Within PBEsol, CaBe2As2 in P-3m1 is found to have a volume per atom of 17.3 Å³/atom.
intermetallic RhNi$_{2}$Al$_{3}$ in P4/mmm was studied in LDA, where its volume per atom equals 12.0 Å³/atom.
Hg$_{2}$SiSe$_{4}$ in I$\bar{4}$ was studied in r2SCAN, where its volume per atom equals 26.6 Å³/atom.
chalcopyrite-type CuPN$_{2}$ was studied in LDA, where its volume per atom equals 9.3 Å³/atom.
barium tin zinc antimonide (BaSnZnSb$_{2}$) in Cmc2$_{1}$ was studied in BEEF-vdW, where its volume per atom equals 32.9 Å³/atom.
Within LDA, half-Heusler HfRhAs in F-43m is found to have a volume per atom of 17.8 Å³/atom.
Y$_{2}$MnV$_{3}$Al$_{4}$C$_{2}$ in Fmmm was studied in PBEsol (remark: not the ground state), where its volume per atom equals 15.1 Å³/atom.
Within WC, Ge$_{2}$SSe in I4$_{1}$/amd is found to have a volume per atom of 20.3 Å³/atom.
As3PS6 in P21 was studied in r²SCAN+D3(BJ)-ATM, where its volume per atom equals 23.7 Å³/atom.
nickel zirconium oxide (NiZrO$_{3}$) in R$\bar{3}$ was studied in MACE-MPA-0 (machine-learned potential), where its volume per atom equals 11.8 Å³/atom.
Within PET-OMat-S (machine-learned potential), RbAg2AuS2 in C2/m is found to have a volume per atom of 30.9 Å³/atom.
Within PET-MAD-S 1.6 (machine-learned potential), TlGaF4 in P4/mmm is found to have a volume per atom of 15.2 Å³/atom.